DFT results

* Y₆Sb₃PSe₂ in No. 12: r2SCAN+rVV10 computed band gap with SOC 0.00 eV
* Na₄LaSc₃Se₈ in No. 166: HSE computed band gap with SOC 2.19 eV
* BaAg2GeTe4 in I222: HSE computed band gap with SOC 0.06 eV
* Y₃Ir₂PdIn₃ in No. 189: r²SCAN computed band gap with SOC 0.00 eV
* Tl₃Ce₃GeS₈ in No. 166: r2SCAN+rVV10 computed band gap with SOC 0.00 eV
* Pu₂Pt₂Sn in No. 127: r²SCAN computed band gap with SOC 0.00 eV
* SnTe₃ in No. 129: HSE computed band gap with SOC 0.00 eV
* Pt2Bi3Te in P21: r2SCAN+rVV10 computed band gap with SOC 0.00 eV
* Cu6Au5Si in Immm: r²SCAN computed band gap with SOC 0.00 eV
* Sr3BiTe4 in I4/mmm: r2SCAN+rVV10 computed band gap with SOC 0.00 eV
* Ba2InBi2 in Cmc21: HSE computed band gap with SOC 0.00 eV
* Hf₆SiBi₂ in No. 189: r²SCAN computed band gap with SOC 0.00 eV